Compound, System, Method, Remark, ¹⁷O C_Q [MHz]
a-InGaZnO4 (cooling rate 270 K/ps), "O atom (bonded to 1 In, 1 Ga and 1 Zn; 3.08 Å from the defect) at an O vacancy holding one H (charge +1; as H on metal; the missing O was bonded to 2 In and 1 Ga; nearest metals Ga at 1.9 Å, In at 2.3 Å, In at 2.6 Å, Zn at 2.8 Å and In at 3.1 Å)", LAK on r2SCAN geometries, such values missed their lab check; a learned potential made the glass, 4.69